Relaxed structures from a DFT study of the ligand transfer O* + COCl2 → O-COCl* + Cl*, which hands Cl to a top Sn atom (originally bonded to 5 O) on bare rutile SnO2(110)

They can include metastable forms and reference structures, such as a clean host or a free molecule. Learned potentials proposed many of the starting structures, and made any amorphous part.

A slab (96 O and 48 Sn atoms), relaxed in r2SCAN+rVV10 with the first 72 atoms held:
144
Lattice="11.7086 0 0 4.0184 10.9974 0 0 0 27.5" pbc="T T F"
O 7.163 0.916 6
O 9.784 2.749 6
O 12.405 4.582 6
O 3.318 6.415 6
O 5.939 8.248 6
O 8.56 10.081 6
Sn 5.852 0 7.164
Sn 8.473 1.833 7.164
Sn 11.095 3.666 7.164
Sn 13.716 5.498 7.164
Sn 4.628 7.331 7.164
Sn 7.25 9.164 7.164
O 9.682 0.104 7.285
O 4.644 1.728 7.286
O 12.303 1.937 7.285
O 7.265 3.561 7.286
O 3.216 3.77 7.285
O 9.886 5.394 7.286
O 5.837 5.603 7.285
O 12.507 7.226 7.286
O 8.458 7.436 7.285
O 3.42 9.059 7.286
O 11.079 9.269 7.285
O 6.041 10.892 7.286
Sn 11.706 0 7.57
Sn 2.619 1.833 7.57
Sn 5.24 3.666 7.57
Sn 7.861 5.498 7.57
Sn 10.482 7.331 7.57
Sn 13.104 9.164 7.57
O 7.163 0.916 8.616
O 9.784 2.749 8.616
O 12.405 4.582 8.616
O 3.318 6.415 8.616
O 5.939 8.248 8.616
O 8.56 10.08 8.616
O 11.706 0 9.556
O 2.619 1.833 9.556
O 5.24 3.666 9.556
O 7.861 5.499 9.556
O 10.482 7.332 9.556
O 13.103 9.165 9.556
Sn 7.163 0.916 10.634
Sn 9.784 2.749 10.634
Sn 12.405 4.582 10.634
Sn 3.317 6.415 10.634
Sn 5.939 8.248 10.634
Sn 8.56 10.081 10.634
O 9.226 0.756 10.745
O 5.099 1.077 10.744
O 11.847 2.589 10.745
O 7.72 2.91 10.744
O 2.76 4.421 10.745
O 10.341 4.743 10.744
O 5.381 6.254 10.745
O 12.962 6.576 10.744
O 8.002 8.087 10.745
O 3.875 8.409 10.744
O 10.623 9.92 10.745
O 6.496 10.242 10.744
Sn 1.308 0.916 10.898
Sn 3.929 2.749 10.898
Sn 6.551 4.582 10.898
Sn 9.172 6.415 10.898
Sn 11.793 8.248 10.898
Sn 14.414 10.081 10.898
O 11.706 0 12.166
O 2.619 1.833 12.166
O 5.24 3.666 12.166
O 7.861 5.498 12.166
O 10.482 7.331 12.166
O 13.104 9.164 12.166
O 7.163 0.917 12.719
O 9.784 2.749 12.719
O 12.405 4.582 12.719
O 3.317 6.415 12.719
O 5.939 8.248 12.719
O 8.56 10.081 12.719
Sn 5.852 0 13.987
Sn 8.473 1.833 13.986
Sn 11.094 3.666 13.987
Sn 13.716 5.499 13.986
Sn 4.628 7.332 13.987
Sn 7.249 9.165 13.986
O 9.642 0.161 14.141
O 4.683 1.672 14.14
O 12.264 1.994 14.141
O 7.304 3.505 14.141
O 3.176 3.827 14.141
O 9.925 5.338 14.141
O 5.797 5.66 14.141
O 12.546 7.171 14.141
O 8.418 7.493 14.141
O 3.459 9.004 14.141
O 11.04 9.325 14.141
O 6.08 10.837 14.141
Sn 11.706 0 14.25
Sn 2.619 1.833 14.25
Sn 5.24 3.666 14.25
Sn 7.861 5.499 14.25
Sn 10.482 7.332 14.25
Sn 13.103 9.164 14.25
O 7.163 0.917 15.329
O 9.784 2.749 15.329
O 12.405 4.583 15.329
O 3.317 6.415 15.329
O 5.939 8.248 15.329
O 8.56 10.081 15.329
O 11.707 0 16.268
O 2.619 1.833 16.268
O 5.24 3.666 16.268
O 7.861 5.499 16.268
O 10.483 7.332 16.268
O 13.103 9.164 16.268
Sn 7.163 0.917 17.313
Sn 9.784 2.749 17.313
Sn 12.405 4.583 17.313
Sn 3.318 6.415 17.313
Sn 5.939 8.248 17.313
Sn 8.56 10.081 17.313
O 9.188 0.812 17.598
O 5.138 1.021 17.599
O 11.809 2.645 17.598
O 7.76 2.854 17.598
O 2.721 4.478 17.598
O 10.381 4.687 17.598
O 5.343 6.31 17.598
O 13.002 6.52 17.599
O 7.964 8.143 17.598
O 3.914 8.353 17.598
O 10.585 9.976 17.598
O 6.535 10.186 17.599
Sn 1.309 0.917 17.718
Sn 3.93 2.75 17.718
Sn 6.551 4.582 17.718
Sn 9.172 6.416 17.718
Sn 11.794 8.249 17.718
Sn 14.415 10.081 17.719
O 11.707 0.001 18.884
O 2.619 1.833 18.883
O 5.24 3.667 18.883
O 7.861 5.5 18.883
O 10.483 7.332 18.883
O 13.104 9.165 18.884

A slab (1 C, 2 Cl, 97 O and 48 Sn atoms), relaxed in r2SCAN+rVV10 with the first 72 atoms held:
148
Lattice="11.7086 0 0 4.0184 10.9974 0 0 0 27.5" pbc="T T F"
O 7.163 0.916 6
O 9.784 2.749 6
O 12.405 4.582 6
O 3.318 6.415 6
O 5.939 8.248 6
O 8.56 10.081 6
Sn 5.852 0 7.164
Sn 8.473 1.833 7.164
Sn 11.095 3.666 7.164
Sn 13.716 5.498 7.164
Sn 4.628 7.331 7.164
Sn 7.25 9.164 7.164
O 9.682 0.104 7.285
O 4.644 1.728 7.286
O 12.303 1.937 7.285
O 7.265 3.561 7.286
O 3.216 3.77 7.285
O 9.886 5.394 7.286
O 5.837 5.603 7.285
O 12.507 7.226 7.286
O 8.458 7.436 7.285
O 3.42 9.059 7.286
O 11.079 9.269 7.285
O 6.041 10.892 7.286
Sn 11.706 0 7.57
Sn 2.619 1.833 7.57
Sn 5.24 3.666 7.57
Sn 7.861 5.498 7.57
Sn 10.482 7.331 7.57
Sn 13.104 9.164 7.57
O 7.163 0.916 8.616
O 9.784 2.749 8.616
O 12.405 4.582 8.616
O 3.318 6.415 8.616
O 5.939 8.248 8.616
O 8.56 10.08 8.616
O 11.706 0 9.556
O 2.619 1.833 9.556
O 5.24 3.666 9.556
O 7.861 5.499 9.556
O 10.482 7.332 9.556
O 13.103 9.165 9.556
Sn 7.163 0.916 10.634
Sn 9.784 2.749 10.634
Sn 12.405 4.582 10.634
Sn 3.317 6.415 10.634
Sn 5.939 8.248 10.634
Sn 8.56 10.081 10.634
O 9.226 0.756 10.745
O 5.099 1.077 10.744
O 11.847 2.589 10.745
O 7.72 2.91 10.744
O 2.76 4.421 10.745
O 10.341 4.743 10.744
O 5.381 6.254 10.745
O 12.962 6.576 10.744
O 8.002 8.087 10.745
O 3.875 8.409 10.744
O 10.623 9.92 10.745
O 6.496 10.242 10.744
Sn 1.308 0.916 10.898
Sn 3.929 2.749 10.898
Sn 6.551 4.582 10.898
Sn 9.172 6.415 10.898
Sn 11.793 8.248 10.898
Sn 14.414 10.081 10.898
O 11.706 0 12.166
O 2.619 1.833 12.166
O 5.24 3.666 12.166
O 7.861 5.498 12.166
O 10.482 7.331 12.166
O 13.104 9.164 12.166
O 7.168 0.929 12.719
O 9.78 2.755 12.728
O 12.391 4.582 12.72
O 3.315 6.42 12.717
O 5.936 8.251 12.719
O 8.556 10.084 12.716
Sn 5.853 0.003 13.973
Sn 8.479 1.84 14.01
Sn 11.086 3.663 14.01
Sn 13.712 5.499 13.976
Sn 4.625 7.334 13.985
Sn 7.247 9.168 13.985
O 9.643 0.16 14.141
O 4.681 1.674 14.145
O 12.264 1.994 14.141
O 3.175 3.828 14.129
O 5.794 5.663 14.131
O 12.545 7.172 14.144
O 8.417 7.497 14.133
O 3.458 9.005 14.145
O 11.039 9.326 14.128
O 6.08 10.838 14.146
O 7.301 3.511 14.158
Sn 5.236 3.669 14.248
O 9.92 5.343 14.158
Sn 7.856 5.505 14.247
Sn 10.481 7.336 14.244
Sn 13.101 9.167 14.248
Sn 11.704 0.004 14.252
Sn 2.617 1.837 14.251
O 7.155 0.899 15.315
O 12.423 4.582 15.32
O 3.32 6.411 15.328
O 5.94 8.245 15.329
O 8.563 10.077 15.325
O 9.793 2.74 15.364
O 2.617 1.844 16.27
O 5.209 3.696 16.266
O 7.826 5.548 16.266
O 10.47 7.367 16.261
O 13.098 9.165 16.267
O 4.02 10.996 16.27
Sn 7.157 0.917 17.294
Sn 12.408 4.587 17.299
Sn 3.32 6.418 17.31
Sn 5.933 8.257 17.31
Sn 8.556 10.083 17.307
Sn 9.778 2.754 17.388
O 7.726 2.858 17.485
O 10.385 4.716 17.501
O 9.17 0.802 17.571
O 5.132 1.024 17.586
O 11.82 2.661 17.604
O 2.723 4.486 17.622
O 5.348 6.318 17.635
O 13.001 6.525 17.596
O 7.956 8.144 17.628
O 3.909 8.358 17.595
O 10.577 9.978 17.612
O 6.532 10.192 17.596
Sn 1.304 0.93 17.716
Sn 3.93 2.754 17.721
Sn 6.551 4.578 17.698
Sn 9.176 6.421 17.684
Sn 11.793 8.255 17.712
Sn 14.405 10.093 17.714
O 11.698 0.014 18.884
O 2.626 1.83 18.89
O 5.258 3.659 18.887
O 7.924 5.423 18.876
O 10.482 7.326 18.878
O 13.107 9.159 18.887
O 9.508 2.807 19.642
C 9.454 3.637 20.516
Cl 10.616 4.864 20.735
Cl 8.219 3.609 21.687

A slab (1 C, 2 Cl, 97 O and 48 Sn atoms), relaxed in r2SCAN+rVV10 with the first 72 atoms held:
148
Lattice="11.7086 0 0 4.0184 10.9974 0 0 0 27.5" pbc="T T F"
O 7.163 0.916 6
O 9.784 2.749 6
O 12.405 4.582 6
O 3.318 6.415 6
O 5.939 8.248 6
O 8.56 10.081 6
Sn 5.852 0 7.164
Sn 8.473 1.833 7.164
Sn 11.095 3.666 7.164
Sn 13.716 5.498 7.164
Sn 4.628 7.331 7.164
Sn 7.25 9.164 7.164
O 9.682 0.104 7.285
O 4.644 1.728 7.286
O 12.303 1.937 7.285
O 7.265 3.561 7.286
O 3.216 3.77 7.285
O 9.886 5.394 7.286
O 5.837 5.603 7.285
O 12.507 7.226 7.286
O 8.458 7.436 7.285
O 3.42 9.059 7.286
O 11.079 9.269 7.285
O 6.041 10.892 7.286
Sn 11.706 0 7.57
Sn 2.619 1.833 7.57
Sn 5.24 3.666 7.57
Sn 7.861 5.498 7.57
Sn 10.482 7.331 7.57
Sn 13.104 9.164 7.57
O 7.163 0.916 8.616
O 9.784 2.749 8.616
O 12.405 4.582 8.616
O 3.318 6.415 8.616
O 5.939 8.248 8.616
O 8.56 10.08 8.616
O 11.706 0 9.556
O 2.619 1.833 9.556
O 5.24 3.666 9.556
O 7.861 5.499 9.556
O 10.482 7.332 9.556
O 13.103 9.165 9.556
Sn 7.163 0.916 10.634
Sn 9.784 2.749 10.634
Sn 12.405 4.582 10.634
Sn 3.317 6.415 10.634
Sn 5.939 8.248 10.634
Sn 8.56 10.081 10.634
O 9.226 0.756 10.745
O 5.099 1.077 10.744
O 11.847 2.589 10.745
O 7.72 2.91 10.744
O 2.76 4.421 10.745
O 10.341 4.743 10.744
O 5.381 6.254 10.745
O 12.962 6.576 10.744
O 8.002 8.087 10.745
O 3.875 8.409 10.744
O 10.623 9.92 10.745
O 6.496 10.242 10.744
Sn 1.308 0.916 10.898
Sn 3.929 2.749 10.898
Sn 6.551 4.582 10.898
Sn 9.172 6.415 10.898
Sn 11.793 8.248 10.898
Sn 14.414 10.081 10.898
O 11.706 0 12.166
O 2.619 1.833 12.166
O 5.24 3.666 12.166
O 7.861 5.498 12.166
O 10.482 7.331 12.166
O 13.104 9.164 12.166
O 7.164 0.914 12.719
O 9.785 2.746 12.717
O 12.415 4.584 12.72
O 3.319 6.411 12.725
O 5.934 8.24 12.718
O 8.562 10.079 12.717
Sn 8.475 1.831 13.985
Sn 11.097 3.666 13.977
Sn 2.013 5.501 14.008
Sn 4.624 7.327 14.002
Sn 7.248 9.162 13.976
Sn 9.871 10.995 13.985
O 9.643 0.161 14.142
O 4.684 1.669 14.135
O 12.264 1.992 14.143
O 7.307 3.503 14.133
O 9.925 5.337 14.134
O 12.545 7.172 14.145
O 8.419 7.491 14.142
O 3.458 9.006 14.142
O 11.039 9.325 14.143
O 6.08 10.835 14.131
Sn 2.62 1.829 14.246
Sn 5.244 3.662 14.248
O 3.18 3.822 14.155
O 5.8 5.655 14.152
Sn 10.483 7.33 14.249
Sn 4.018 10.996 14.25
Sn 7.864 5.496 14.25
Sn 13.105 9.163 14.25
O 7.162 0.918 15.33
O 9.781 2.751 15.328
O 12.389 4.578 15.321
O 5.945 8.261 15.319
O 8.558 10.083 15.327
O 3.316 6.425 15.351
O 0.001 0.002 16.269
O 2.629 1.798 16.263
O 5.272 3.626 16.266
O 7.881 5.478 16.27
O 10.473 7.332 16.268
O 13.097 9.177 16.269
Sn 7.166 0.911 17.311
Sn 9.78 2.747 17.309
Sn 12.405 4.578 17.303
Sn 5.944 8.249 17.299
Sn 8.564 10.078 17.308
Sn 3.32 6.414 17.366
O 2.721 4.454 17.49
O 5.366 6.311 17.527
O 9.189 0.807 17.604
O 5.142 1.019 17.622
O 11.806 2.639 17.601
O 7.754 2.848 17.629
O 10.379 4.679 17.618
O 12.989 6.513 17.552
O 7.969 8.141 17.597
O 3.929 8.362 17.579
O 10.588 9.971 17.605
O 6.543 10.186 17.615
Sn 1.309 0.913 17.718
Sn 3.926 2.747 17.687
Sn 6.546 4.586 17.713
Sn 9.172 6.41 17.719
Sn 11.797 8.235 17.707
Sn 14.422 10.071 17.715
O 11.705 0.001 18.89
O 2.61 1.859 18.881
O 5.186 3.719 18.882
O 7.854 5.499 18.89
O 10.491 7.319 18.888
O 13.119 9.135 18.883
O 3.416 6.287 19.661
Cl 13.184 4.749 20.452
C 2.994 5.568 20.522
Cl 3.837 5.291 21.967

A slab (1 C, 2 Cl, 97 O and 48 Sn atoms), relaxed in r2SCAN+rVV10 with the first 72 atoms held:
148
Lattice="11.7086 0 0 4.0184 10.9974 0 0 0 27.5" pbc="T T F"
O 7.163 0.916 6
O 9.784 2.749 6
O 12.405 4.582 6
O 3.318 6.415 6
O 5.939 8.248 6
O 8.56 10.081 6
Sn 5.852 0 7.164
Sn 8.473 1.833 7.164
Sn 11.095 3.666 7.164
Sn 13.716 5.498 7.164
Sn 4.628 7.331 7.164
Sn 7.25 9.164 7.164
O 9.682 0.104 7.285
O 4.644 1.728 7.286
O 12.303 1.937 7.285
O 7.265 3.561 7.286
O 3.216 3.77 7.285
O 9.886 5.394 7.286
O 5.837 5.603 7.285
O 12.507 7.226 7.286
O 8.458 7.436 7.285
O 3.42 9.059 7.286
O 11.079 9.269 7.285
O 6.041 10.892 7.286
Sn 11.706 0 7.57
Sn 2.619 1.833 7.57
Sn 5.24 3.666 7.57
Sn 7.861 5.498 7.57
Sn 10.482 7.331 7.57
Sn 13.104 9.164 7.57
O 7.163 0.916 8.616
O 9.784 2.749 8.616
O 12.405 4.582 8.616
O 3.318 6.415 8.616
O 5.939 8.248 8.616
O 8.56 10.08 8.616
O 11.706 0 9.556
O 2.619 1.833 9.556
O 5.24 3.666 9.556
O 7.861 5.499 9.556
O 10.482 7.332 9.556
O 13.103 9.165 9.556
Sn 7.163 0.916 10.634
Sn 9.784 2.749 10.634
Sn 12.405 4.582 10.634
Sn 3.317 6.415 10.634
Sn 5.939 8.248 10.634
Sn 8.56 10.081 10.634
O 9.226 0.756 10.745
O 5.099 1.077 10.744
O 11.847 2.589 10.745
O 7.72 2.91 10.744
O 2.76 4.421 10.745
O 10.341 4.743 10.744
O 5.381 6.254 10.745
O 12.962 6.576 10.744
O 8.002 8.087 10.745
O 3.875 8.409 10.744
O 10.623 9.92 10.745
O 6.496 10.242 10.744
Sn 1.308 0.916 10.898
Sn 3.929 2.749 10.898
Sn 6.551 4.582 10.898
Sn 9.172 6.415 10.898
Sn 11.793 8.248 10.898
Sn 14.414 10.081 10.898
O 11.706 0 12.166
O 2.619 1.833 12.166
O 5.24 3.666 12.166
O 7.861 5.498 12.166
O 10.482 7.331 12.166
O 13.104 9.164 12.166
O 7.164 0.912 12.717
O 9.794 2.751 12.72
O 12.407 4.579 12.728
O 3.313 6.406 12.72
O 5.942 8.244 12.717
O 8.563 10.077 12.719
Sn 8.476 1.832 13.978
Sn 11.101 3.668 14.006
Sn 13.711 5.493 14.007
Sn 4.627 7.329 13.978
Sn 7.25 9.162 13.985
Sn 9.872 10.995 13.985
O 9.643 0.159 14.144
O 4.686 1.67 14.132
O 7.304 3.504 14.131
O 9.925 5.339 14.143
O 5.799 5.658 14.144
O 12.545 7.171 14.142
O 8.419 7.49 14.146
O 3.46 9.002 14.13
O 11.041 9.325 14.144
O 6.081 10.833 14.132
Sn 2.623 1.827 14.249
O 12.267 1.99 14.154
Sn 5.242 3.663 14.248
O 3.178 3.822 14.154
Sn 7.862 5.495 14.247
Sn 10.484 7.33 14.248
Sn 13.107 9.162 14.248
Sn 4.018 10.994 14.248
O 7.16 0.919 15.328
O 9.768 2.751 15.321
O 3.322 6.43 15.322
O 5.938 8.251 15.328
O 8.559 10.082 15.329
O 12.398 4.592 15.361
O 2.647 1.793 16.266
O 5.264 3.644 16.265
O 7.863 5.489 16.266
O 10.48 7.336 16.267
O 13.111 9.16 16.266
O 4.028 10.967 16.265
Sn 7.162 0.911 17.312
Sn 9.781 2.742 17.3
Sn 3.324 6.416 17.303
Sn 5.942 8.249 17.311
Sn 8.562 10.078 17.31
Sn 12.412 4.572 17.375
O 11.8 2.618 17.514
O 2.75 4.476 17.514
O 9.186 0.804 17.586
O 5.138 1.015 17.625
O 7.759 2.847 17.618
O 10.369 4.673 17.598
O 5.35 6.309 17.587
O 13.017 6.524 17.595
O 7.97 8.139 17.597
O 3.921 8.351 17.614
O 10.585 9.967 17.598
O 6.542 10.185 17.625
Sn 1.305 0.916 17.704
Sn 3.932 2.752 17.704
Sn 6.551 4.578 17.717
Sn 9.174 6.405 17.696
Sn 11.804 8.241 17.708
Sn 14.417 10.077 17.72
O 11.704 0.011 18.883
O 2.576 1.895 18.875
O 5.233 3.671 18.884
O 7.858 5.506 18.884
O 10.507 7.29 18.875
O 13.098 9.17 18.884
Cl 12.631 4.316 20.145
C 11.653 5.648 20.978
Cl 10.027 5.179 21.135
O 12.189 6.608 21.368

A slab (1 C, 2 Cl, 97 O and 48 Sn atoms), relaxed in r2SCAN+rVV10 with the first 72 atoms held:
148
Lattice="11.7086 0 0 4.0184 10.9974 0 0 0 27.5" pbc="T T F"
O 7.163 0.916 6
O 9.784 2.749 6
O 12.405 4.582 6
O 3.318 6.415 6
O 5.939 8.248 6
O 8.56 10.081 6
Sn 5.852 0 7.164
Sn 8.473 1.833 7.164
Sn 11.095 3.666 7.164
Sn 13.716 5.498 7.164
Sn 4.628 7.331 7.164
Sn 7.25 9.164 7.164
O 9.682 0.104 7.285
O 4.644 1.728 7.286
O 12.303 1.937 7.285
O 7.265 3.561 7.286
O 3.216 3.77 7.285
O 9.886 5.394 7.286
O 5.837 5.603 7.285
O 12.507 7.226 7.286
O 8.458 7.436 7.285
O 3.42 9.059 7.286
O 11.079 9.269 7.285
O 6.041 10.892 7.286
Sn 11.706 0 7.57
Sn 2.619 1.833 7.57
Sn 5.24 3.666 7.57
Sn 7.861 5.498 7.57
Sn 10.482 7.331 7.57
Sn 13.104 9.164 7.57
O 7.163 0.916 8.616
O 9.784 2.749 8.616
O 12.405 4.582 8.616
O 3.318 6.415 8.616
O 5.939 8.248 8.616
O 8.56 10.08 8.616
O 11.706 0 9.556
O 2.619 1.833 9.556
O 5.24 3.666 9.556
O 7.861 5.499 9.556
O 10.482 7.332 9.556
O 13.103 9.165 9.556
Sn 7.163 0.916 10.634
Sn 9.784 2.749 10.634
Sn 12.405 4.582 10.634
Sn 3.317 6.415 10.634
Sn 5.939 8.248 10.634
Sn 8.56 10.081 10.634
O 9.226 0.756 10.745
O 5.099 1.077 10.744
O 11.847 2.589 10.745
O 7.72 2.91 10.744
O 2.76 4.421 10.745
O 10.341 4.743 10.744
O 5.381 6.254 10.745
O 12.962 6.576 10.744
O 8.002 8.087 10.745
O 3.875 8.409 10.744
O 10.623 9.92 10.745
O 6.496 10.242 10.744
Sn 1.308 0.916 10.898
Sn 3.929 2.749 10.898
Sn 6.551 4.582 10.898
Sn 9.172 6.415 10.898
Sn 11.793 8.248 10.898
Sn 14.414 10.081 10.898
O 11.706 0 12.166
O 2.619 1.833 12.166
O 5.24 3.666 12.166
O 7.861 5.498 12.166
O 10.482 7.331 12.166
O 13.104 9.164 12.166
O 7.127 0.933 12.717
O 9.818 2.765 12.724
O 3.291 6.388 12.724
O 5.936 8.288 12.717
O 8.541 10.108 12.737
O 12.41 4.575 12.754
Sn 8.477 1.841 13.948
Sn 4.619 7.331 13.948
Sn 7.254 9.174 14.024
Sn 9.86 10.996 14.024
O 9.632 0.158 14.082
O 7.312 3.516 14.126
Sn 11.108 3.687 14.064
Sn 13.691 5.493 14.064
O 5.803 5.669 14.082
O 8.416 7.499 14.121
O 3.446 9 14.127
O 11.034 9.33 14.121
O 4.67 1.685 14.201
Sn 2.613 1.842 14.243
O 12.273 1.987 14.185
Sn 5.254 3.686 14.205
O 3.179 3.815 14.185
O 9.918 5.349 14.165
O 12.538 7.181 14.165
O 6.072 10.853 14.201
Sn 15.7 10.992 14.205
Sn 7.859 5.513 14.253
Sn 10.476 7.341 14.257
Sn 13.091 9.172 14.252
O 7.2 0.908 15.308
O 9.768 2.717 15.316
O 3.354 6.419 15.316
O 5.933 8.21 15.308
O 12.405 4.581 15.439
O 8.57 10.066 15.383
O 5.313 3.766 16.205
O 15.605 10.965 16.205
O 2.6 1.86 16.347
O 7.819 5.564 16.274
O 10.44 7.392 16.272
O 13.056 9.227 16.274
Sn 7.176 0.92 17.288
Sn 9.782 2.748 17.298
Sn 3.319 6.417 17.298
Sn 5.931 8.236 17.288
O 5.142 1.109 17.375
Sn 8.524 10.132 17.421
O 6.451 10.212 17.375
Sn 1.189 0.85 17.495
O 11.81 2.581 17.494
Sn 4.033 2.838 17.495
O 2.781 4.454 17.49
O 10.319 4.674 17.487
O 13.035 6.574 17.484
O 9.191 0.819 17.645
O 7.751 2.862 17.57
Sn 12.388 4.607 17.551
O 5.334 6.31 17.644
O 3.909 8.363 17.57
Sn 6.584 4.609 17.74
Sn 9.167 6.43 17.717
O 7.925 8.182 17.679
Sn 11.781 8.258 17.717
O 10.561 10.026 17.68
Sn 14.378 10.059 17.74
O 5.242 3.608 18.84
O 4.07 10.975 18.84
O 7.875 5.51 18.909
O 10.494 7.316 18.877
O 13.088 9.155 18.909
O 2.826 1.539 18.969
O 8.1 10.739 19.519
C 3.391 0.73 19.801
Cl 12.486 4.479 19.903
Cl 3.142 1.087 21.458

A slab (1 C, 2 Cl, 97 O and 48 Sn atoms), relaxed in r2SCAN+rVV10 with the first 72 atoms held:
148
Lattice="11.7086 0 0 4.0184 10.9974 0 0 0 27.5" pbc="T T F"
O 7.163 0.916 6
O 9.784 2.749 6
O 12.405 4.582 6
O 3.318 6.415 6
O 5.939 8.248 6
O 8.56 10.081 6
Sn 5.852 0 7.164
Sn 8.473 1.833 7.164
Sn 11.095 3.666 7.164
Sn 13.716 5.498 7.164
Sn 4.628 7.331 7.164
Sn 7.25 9.164 7.164
O 9.682 0.104 7.285
O 4.644 1.728 7.286
O 12.303 1.937 7.285
O 7.265 3.561 7.286
O 3.216 3.77 7.285
O 9.886 5.394 7.286
O 5.837 5.603 7.285
O 12.507 7.226 7.286
O 8.458 7.436 7.285
O 3.42 9.059 7.286
O 11.079 9.269 7.285
O 6.041 10.892 7.286
Sn 11.706 0 7.57
Sn 2.619 1.833 7.57
Sn 5.24 3.666 7.57
Sn 7.861 5.498 7.57
Sn 10.482 7.331 7.57
Sn 13.104 9.164 7.57
O 7.163 0.916 8.616
O 9.784 2.749 8.616
O 12.405 4.582 8.616
O 3.318 6.415 8.616
O 5.939 8.248 8.616
O 8.56 10.08 8.616
O 11.706 0 9.556
O 2.619 1.833 9.556
O 5.24 3.666 9.556
O 7.861 5.499 9.556
O 10.482 7.332 9.556
O 13.103 9.165 9.556
Sn 7.163 0.916 10.634
Sn 9.784 2.749 10.634
Sn 12.405 4.582 10.634
Sn 3.317 6.415 10.634
Sn 5.939 8.248 10.634
Sn 8.56 10.081 10.634
O 9.226 0.756 10.745
O 5.099 1.077 10.744
O 11.847 2.589 10.745
O 7.72 2.91 10.744
O 2.76 4.421 10.745
O 10.341 4.743 10.744
O 5.381 6.254 10.745
O 12.962 6.576 10.744
O 8.002 8.087 10.745
O 3.875 8.409 10.744
O 10.623 9.92 10.745
O 6.496 10.242 10.744
Sn 1.308 0.916 10.898
Sn 3.929 2.749 10.898
Sn 6.551 4.582 10.898
Sn 9.172 6.415 10.898
Sn 11.793 8.248 10.898
Sn 14.414 10.081 10.898
O 11.706 0 12.166
O 2.619 1.833 12.166
O 5.24 3.666 12.166
O 7.861 5.498 12.166
O 10.482 7.331 12.166
O 13.104 9.164 12.166
O 7.195 0.9 12.715
O 9.827 2.742 12.743
O 3.294 6.406 12.726
O 5.935 8.254 12.717
O 8.55 10.081 12.718
O 12.409 4.546 12.757
Sn 8.495 1.84 13.998
Sn 4.624 7.318 13.966
Sn 7.252 9.156 13.991
Sn 9.876 10.996 13.972
O 4.696 1.671 14.084
O 7.31 3.505 14.116
Sn 11.107 3.671 14.098
O 9.919 5.34 14.146
Sn 13.697 5.48 14.052
O 5.8 5.655 14.142
O 12.536 7.166 14.11
O 8.415 7.49 14.143
O 11.033 9.32 14.133
O 9.658 0.144 14.192
Sn 2.641 1.837 14.208
O 12.277 1.966 14.216
O 3.195 3.825 14.156
O 3.464 9.01 14.155
Sn 13.095 9.144 14.206
O 6.074 10.831 14.16
Sn 4.021 10.987 14.237
Sn 5.256 3.658 14.252
Sn 7.864 5.491 14.252
Sn 10.481 7.321 14.256
O 7.133 0.931 15.306
O 3.331 6.459 15.322
O 5.928 8.252 15.325
O 8.547 10.095 15.334
O 9.75 2.743 15.366
O 12.409 4.609 15.43
O 2.77 1.777 16.204
O 13.074 9.071 16.207
O 5.319 3.608 16.273
O 7.837 5.505 16.27
O 10.465 7.335 16.272
O 4.07 10.901 16.343
Sn 7.151 0.903 17.285
O 11.862 2.565 17.313
Sn 3.326 6.417 17.305
Sn 5.96 8.22 17.304
Sn 8.557 10.079 17.32
O 9.182 0.714 17.354
Sn 9.818 2.689 17.399
O 2.804 4.473 17.428
Sn 1.41 0.985 17.497
O 10.349 4.635 17.521
Sn 12.426 4.568 17.545
O 13.047 6.568 17.538
Sn 14.321 10.005 17.517
O 5.134 1.006 17.647
O 5.341 6.31 17.597
O 7.97 8.151 17.604
O 10.589 9.958 17.573
Sn 3.967 2.782 17.726
O 7.779 2.792 17.676
Sn 6.582 4.555 17.727
Sn 9.193 6.363 17.711
Sn 11.777 8.207 17.728
O 3.937 8.401 17.666
O 6.488 10.185 17.652
O 2.596 1.818 18.819
O 13.103 9.226 18.843
O 5.259 3.677 18.908
O 7.849 5.519 18.89
O 10.467 7.317 18.891
O 11.504 0.285 18.99
O 10.199 2.061 19.503
C 10.946 1.13 19.804
Cl 12.49 4.478 19.898
Cl 11.311 0.889 21.461
